Simulation summary

amorphous Zn2SiO4, reaction Si-O + NH3 → Si-NH2 + H-O of one molecule with one Si-O bond, at one 1.61 Å bond picked as typical, with the attacked Si bonded to 4 O, and the leaving O to 1 Si and 2 Zn at angles of 108° and 143° to the bond by transition-state theory on r2SCAN+rVV10 (remark: not checked against measurements; a learned potential made the glass; other bonds change too; may be several orders of magnitude too high; the search is unsure in glasses with a metal; includes the molecule's move from another atom, where it may react more easily; the attacked bond doesn't fully break; no tunnelling or back reaction) → decadic logarithm of the rate coefficient in s⁻¹ for a molecule in the site neighbouring the bond at 25 °C -15.1
sapphire (Al2O3), La incorporated on the Al sublattice adjacent to a vacancy on the O sublattice, net spin 0 μB at charge +2 and 1 μB at charge +1, in a metastable form at charge +2 by DD-r2SCAN (remark: such values missed their lab check) → vertical optical emission energy, conduction band to defect, charge +2 before capture 3.76 eV, vertical defect-to-conduction-band transition energy, initial charge +1 6.79 eV, vertical photoluminescence energy for hole capture at charge +1 3.36 eV, vertical excitation energy from the VBM to the defect level, initial charge state +2 6.39 eV
a 5-atom Nb cluster on Ti(0001), lowest form found, unreacted with the surface by r2SCAN+rVV10 (remark: this method missed its lab check; the slab's magnetism may be an artefact) → cluster binding energy per atom vs. separated adatoms on the surface (positive = bound) 0.69 eV, energy cost of splitting off one atom as an isolated adatom 0.69 eV, formation energy per atom relative to the bulk metal 0.88 eV, E_b/n relative to isolated gas-phase atoms (positive = bound) 5.88 eV, reaction energy for dissociation into adsorbed fragments of 3 and 2 atoms 1.01 eV
Ge(111) capped by a monolayer of H, one on each topmost Ge, etch step (*Ge)2GeCl2 + Cl(g) → (*Ge)GeCl3 + *Ge• (Cl• breaking the Ge-Ge back bond; once the site has reacted with 1 HCl), 1.25 nm² cell by rev-vdW-DF2//r2SCAN+rVV10 (remark: r2SCAN+rVV10 missed its lab check on barriers; a barrierless path may exist; its electronic state is in doubt; semilocal DFT tends to lower or remove radicals' barriers) → activation energy from the initial state -0.01 eV, activation energy of the reverse reaction 0.08 eV, overall barrier (largest rise from any state to a later one) 0.00 eV
cubic InP (#216), arsenic on the indium sublattice at the P-core 30° Shockley partial dislocation, Burgers vector 1/6⟨112⟩, line along ⟨110⟩, glide plane (111), core structure: glide set, with its core atoms paired along the line, one defect per 16.7 Å of line by HSE06 on r2SCAN geometries (remark: the same calculation in r2SCAN missed its lab check in Si) → segregation energy from the bulk (charge state +1) to the dislocation core (charge state 0), Fermi level at mid-gap, sign chosen so that positive means attraction 0.70 eV, binding energy to the dislocation in charge state +1 (positive = attractive) 0.20 eV, binding energy to the dislocation in charge state 0 (positive = attractive) 0.93 eV
wurtzite GaN (#186), Fe incorporated on the Ga sublattice adjacent to Sn incorporated on the Ga sublattice, charge +1, spin 5/2, about Cs symmetry, nucleus: Ga with 4 N at 1.94 to 1.95 Å, 3.19 Å from the atom with the most spin, mean of 2 alike by HSE06 (remark: the isotropic part lacks core polarization) → ⁶⁹Ga principal hyperfine coupling constant (smallest in magnitude) 4.55 MHz, middle principal value of A(⁶⁹Ga) by magnitude 5.33 MHz, ⁶⁹Ga A-tensor eigenvalue of largest magnitude 7.84 MHz
amorphous In-Ga-Zn-O (In:Ga:Zn = 2:1:3), O atom (bonded to 1 Ga and 3 Zn; 3.76 Å from the defect) at interstitial H (charge -1; as a hydroxyl; nearest metals Zn at 2.4 Å, Ga at 2.4 Å, In at 2.6 Å, In at 2.8 Å and Zn at 3.0 Å) by r2SCAN (remark: such values missed their lab check; a learned potential made the glass; metals trap two of the electrons, and in HSE06 such forms are almost never as stable as charge +1) → ¹⁷O quadrupole coupling constant (C_Q) 4.35 MHz, asymmetry parameter of the nuclear quadrupole interaction 0.81
Hf0.5Zr0.5O2 with the monoclinic P21/c structure and dual cation substitution by Al (9.38%) and V (9.38%), stress-free, one quasi-random Hf13Zr13Al3V3O64 cell by LDA (remark: not checked against measurements) → direction-averaged optical permittivity 5.39
N_O point defect close to the interface of amorphous Al2O3 on amorphous InGa3Zn2O8, 5.2 Å into the amorphous Al2O3 from interface 1, at a site bonded to 4 Al by HSE06 (remark: one site in one model) → net spin moment, q = +1 0.00 Bohr magnetons, d(N–O), shortest bond of the N atom, q = +1 1.560 Å, Q(N) from IAO analysis, charge state +1 -0.64 e
reaction Si2Cl6* → 2 SiCl3* on Si-terminated CoSi2(111) precovered with 5.4 Co per nm², 1.12 nm² cell by optB88-vdW//rev-vdW-DF2 (remark: the same calculation in rev-vdW-DF2 missed its lab check on clean surfaces' barriers; the path may rise further; only an estimate, as no saddle converged) → intrinsic activation energy of the surface step, from the adsorbed reactant 0.10 eV, saddle-point energy with respect to the gaseous reactant -1.13 eV
clean IrO2(110), etch step SF6(g) → 3 F (each on 1 Ir) + SF3 (on 1 O) (SF6 breaking its S-F bond), 1.20 nm² cell by rev-vdW-DF2//r2SCAN+rVV10 (remark: not checked against measurements; a structure isn't fully relaxed) → activation energy from the adsorbed state 0.00 eV, E_TS relative to the separated reactants -0.39 eV, overall barrier (largest rise from any state to a later one) 0.00 eV
gaseous YI2(OH), name: hydroxodiiodoyttrium by G0W0@ωB97X-D3(BJ)//ωB97X-D3(BJ) (remark: not checked against measurements) → negative of the energy of occupied level 7 relative to vacuum, counted from the highest, degenerate levels grouped 20.3 eV, negative of the energy of occupied level 8 relative to vacuum, counted from the highest, degenerate levels grouped 29.8 eV, negative of the energy of occupied level 9 relative to vacuum, counted from the highest, degenerate levels grouped 33.7 eV, negative of the energy of occupied level 10 relative to vacuum, counted from the highest, degenerate levels grouped 34.1 eV
cubic Y2O3 (Ia-3), Al on Y's site next to Si on Y's site, charge -1, on the Y site with 6 O at 2.28 Å and the Y site with 6 O at 2.25 to 2.33 Å, atom: Al with 4 O at 1.79 to 1.88 Å, part of the defect by PBEsol ΔSCF on r2SCAN geometries (remark: such values missed their lab check, which had only other elements) → Al 2p binding energy minus that of aluminum substituting for yttrium in charge state 0 -0.67 eV
threefold-coordinated Ga with a dangling bond, bonded to two As and one O, near the interface of Al2O3 on the Ga-terminated GaAs(001) surface, 0.8 Å into the GaAs from interface 1, the upper cation-terminated (001) face of GaAs against Al2O3, total charge 0, reaction: among the atoms of Ga-H + H′2, a step that breaks Al-H and H-H and forms Ga-H and H-H by r2SCAN+rVV10 (remark: one path at one site in one model; a more direct path may be much lower; the start was held apart, and is no minimum; a doubtful saddle; no saddle lies above both ends; not checked against measurements) → E_TS − E_IS 0.00 eV
Si2N2O, N PKA, sinoite structure, axes c < b < a, bonded to 3 Si, 200-atom cell at 0 K, kicked along [-0.82 0.89 1], 38° from pointing at a bonded neighbour, on a line that passes 1.0 Å from the O atom 2.5 Å ahead, one trajectory after a recoil of 20.6 eV by PBEsol on r2SCAN geometries (remark: not checked against measurements) → excess potential energy ΔE_pot over the pristine lattice at the trajectory's highest-energy snapshot 15.49 eV
gas-phase dissociation SePh2 → SePh + Ph by ωB97M-V//ωB97X-D3(BJ) (remark: not checked against measurements) → ΔE_diss(0 K) 3.04 eV
m-HfO2, Os incorporated on the Hf sublattice, charge 0, spin 1, about C1 symmetry, nucleus: O with 1 Os at 2.01 Å and 2 Hf at 2.11 to 2.16 Å, 2.01 Å from the atom with the most spin by HSE06 → ¹⁷O HFC principal value A_ii (lowest in magnitude) 2.73 MHz, intermediate-magnitude principal value of the ¹⁷O hyperfine tensor 6.00 MHz, ¹⁷O principal hyperfine coupling constant (largest in magnitude) -14.5 MHz, core spin-polarisation contribution to A_iso(¹⁷O) 4.71 MHz
low-cristobalite SiO2(101) (single-silanol coverage: 4.9 nm⁻²), band of the Hf-N stretch of N bonded to two C and Hf (mixed with the rock of CH3 bonded to N; symmetric N-C stretch of CH3 bonded to N; one mode per cell) at the reacting site after the step O-H* + HfCp(NMe2)3 → O-Hf(NMe2)3* + CpH, 1.6 nm² cell by r2SCAN+rVV10 (remark: such values missed their lab check in r2SCAN+rVV10; the product may have lower forms) → band position (harmonic approximation) 540 cm^-1, harmonic frequency of the deuterated isotopologue (D replacing H) 477 cm^-1
a-In-Ga-O (cation ratio In:Ga = 1:2), O atom (neighbours Ga at 1.86 Å (which has 4 O), Ga at 1.89 Å (4 O), In at 2.17 Å (6 O)), defect-free, quenched sample 7, 1 eV broadening, energy scale calibrated to ZnO's measured peak by LAK with a full core hole on r2SCAN geometries (remark: not checked against measurements; a learned potential made the glass) → X-ray absorption cross-section σ at O K-edge peak 1 of 3 1.21 Mb, X-ray absorption cross-section σ at the 2nd of 3 O K-edge peaks 0.79 Mb, O K-edge absorption cross section at the 3rd of 3 peaks 0.88 Mb
amorphous In-Ga oxide (In:Ga = 3:1), 12 O atoms (those within 4 Å of the defect) at an O vacancy (charge +2; the missing O was bonded to 3 In and 1 Ga; nearest metals In at 2.1 Å, In at 2.2 Å, In at 2.6 Å, Ga at 2.6 Å and In at 3.6 Å) by r2SCAN (remark: not checked against measurements; a learned potential made the glass; without the cell's charged background, about 0.2 eV higher per unit of positive charge) → mean O 1s binding energy shift in the initial-state approximation, relative to the same atoms without the defect 0.18 eV
single Co adatom on Ir-substituted Al(111) (Ir in 1/4 of the top layer) by r2SCAN+rVV10 (remark: this method missed its lab check on metal adatoms; a lower site may have been missed; probably depends on the cell's size; the added element's arrangement is assumed; one such structure, met by chance) → adsorption energy from the free atom, once it has entered or rearranged the surface -6.544 eV
Ru2Al3 (I4/mmm), Sn migration by the vacancy mechanism, on Al's site, paired with a vacancy of Al by PBEsol on r2SCAN geometries (remark: the same calculation in r2SCAN missed its lab check; an upper bound) → extrinsic diffusion activation energy (fixed vacancy concentration) 1.10 eV
cubic C (#227), substitutional Mo impurity, charge -1, spin 1/2, about D2d symmetry, nucleus: C with 4 C at 1.52 to 1.55 Å, 3.93 Å from the atom with the most spin, mean of 4 alike by HSE06 → principal ¹³C hyperfine coupling constant of smallest magnitude 3.31 MHz, ¹³C hyperfine principal value A_2 (intermediate in magnitude) 3.35 MHz, largest-magnitude principal value of the ¹³C hyperfine tensor 5.39 MHz, core polarisation term of the ¹³C isotropic HFCC -0.40 MHz
diffusion of the pair of substitutional Ta and a vacancy on Si sites along the (114)[1-10] symmetric tilt grain boundary in C11b MoSi2 by r2SCAN (remark: not checked against measurements) → diffusion barrier along [22-1] 5.30 eV